Computed values

HSE06 predicts that interstitial H in amorphous In-Zn oxide (In:Zn = 1:5) (150-atom sample no. 1, Fermi level at the conduction band minimum, against ½H2) (remark: a learned potential made the glass; not checked against measurements) has a formation energy at the most stable site in charge state +1 of -1.20 eV, a minimum E_form over sites (q = -1, non-hydride structures omitted at q = -1) of 0.82 eV and a most-stable-site formation energy (charge -1, OH plus two adjacent trapped electrons) of 0.21 eV.
HSE06 + Boltzmann transport with a constant mean free path predicts that SrAg (Pnma, no. 62) (r2SCAN-relaxed structure, b < c < a) (remark: not checked against measurements) has an orbital contribution to the transverse MR ratio (3-axis avg., B·λ = 100 T·nm) of 3.0 %, an orbital contribution to the transverse MR ratio (3-axis avg., B·λ = 1000 T·nm) of 57 %, a three-axis-averaged longitudinal orbital magnetoresistance at Bλ = 100 T·nm of 1.3 % and a three-axis-averaged longitudinal orbital magnetoresistance at Bλ = 1000 T·nm of 22 %.
RPBE on rescaled r²SCAN geometries gives the Ti_Mo-C_i pair in molybdenum (Im-3m, no. 229) (periodic simulation cell of 108 sites) (remark: not checked against measurements; the interaction reaches far, so further shells and periodic images may matter; only an order of magnitude, with no vibrational entropy) a base-10 logarithm of the mass-action constant for pair formation at 100 °C (dilute solution, concentrations per host atom) of 3.6 and a base-10 logarithm of the mass-action constant for pair formation at 400 °C (dilute solution, concentrations per host atom) of 2.4.
HSE06 ΔSCF on r²SCAN geometries gives the metal atom (of those within 4 Å) whose 1s level changes most at interstitial H (charge +1) in amorphous gallium zinc oxide with an atomic Ga:Zn ratio of 1:2 (remark: not checked against measurements; a learned potential made the glass; most sites include a lasting rearrangement of the glass) a 1σ width of the Ga 2p core-level shift (CLS) distribution for the 5 sites where that species is Ga of 0.30 eV.
optB88-vdW//r²SCAN+rVV10 predicts that the reaction HfCp2Cl2 → Hf(C5H5)2Cl* + Cl* (HfCp2Cl2 = dichlorobis(cyclopentadienyl)hafnium) at a full inhibitor layer of acetylacetone (enol) (bound by Hacac → C5H7O2* + ½ H2; 2.7 per nm²), less one molecule per cell, on pristine Cu(111) (in-plane cell area 1.48 nm²) (remark: not checked against measurements; the inhibitors move aside, over an unknown barrier) has a ΔE_rxn (separated reactants → adsorbed products) of -0.37 eV.
r2SCAN gives a Zn atom (bonded to 4 O at 1.88 to 2.02 Å) in InGaZnO4 in a low-density amorphous state at 5.53 g/cm³ (melt-quench model no. 6, without defects) (remark: such values missed their lab check; a learned potential made the glass) a ⁶⁷Zn NMR quadrupolar coupling parameter C_Q of 25.2 MHz and an asymmetry ηQ of the quadrupole coupling tensor of 0.56.
r²SCAN-D4//ωB97X-D3(BJ) gives gaseous RuO3 (name: ruthenium trioxide) a vertical IP of 10.76 eV.
r2SCAN predicts that an O atom (bonded to 1 Ga and 2 Zn; 2.70 Å from the defect) at interstitial H (charge -1; as H on metal; nearest metals Zn at 1.6 Å, Zn at 1.7 Å, Zn at 2.4 Å, Zn at 2.8 Å and Ga at 3.5 Å) in amorphous gallium zinc oxide with an atomic Ga:Zn ratio of 2:1 (remark: such values missed their lab check; a learned potential made the glass; usually not the lowest form at this charge; includes a lasting rearrangement of the glass; the sign means little, as η is near 1) has a ¹⁷O NMR quadrupolar coupling parameter C_Q of -3.49 MHz and an asymmetry ηQ of the quadrupole coupling tensor of 0.94.
ωB97M-V//r²SCAN+rVV10 gives the reaction H2(g) + Cl* → H* + HCl(g) (exchange with a surface group; the two bonds swap partners) at a surface Ge atom next to Ge on Si(001)-2x1:Cl (in-plane supercell area 2.36 nm²) (remark: not checked against measurements) an activation energy with respect to the adsorbed reactant of 1.86 eV, a transition-state energy relative to the separated reactants of 1.82 eV and an Eb,rev referenced to the adsorbed products of 1.55 eV.
RPBE//rev-vdW-DF2 predicts that the reaction Al(C2H5)2* + RuCl4* → Al(C2H5)2Cl* + RuCl3* on Al-terminated RuAl(100) (remark: this method puts whole depositions too far uphill; a bond is so stretched that an adsorbate may be little more than its pieces) has a reaction energy with each species adsorbed separately of -0.79 eV.
ωB97M-V/SMD//B3LYP-D4 with no outer waters gives the aqueous conversion of [Zn(CH3O3S)(H2O)5]⁺ (octahedral, singlet, ligand bound by 1 sulfuryl O) to [Zn(CH3O3S)(H2O)4]⁺ (trigonal bipyramidal, singlet, ligand bound by 1 sulfuryl O) (balanced by liquid water; ligand, in any protonation state: methanesulfonate) (remark: not checked against measurements) a ΔG⦵ at 25 °C of 9.9 kJ mol⁻¹.
rev-vdW-DF2//r²SCAN+rVV10 gives bis(ethylcyclopentadienyl)ruthenium adsorbed on a full inhibitor layer of hexamethyldisilazane (bound by SiMe3(NHSiMe3) + H* → SiC3H9* + SiC3H11N; 2.8 per nm²) on a-SiO2 with an OH site density of 4.1 sites/nm² (in-plane cell area 1.45 nm²) (remark: not checked against measurements; one patch of a glass that a learned potential made; the slab has a lower form) a molecular E_ads, negative for exothermic adsorption of -0.48 eV.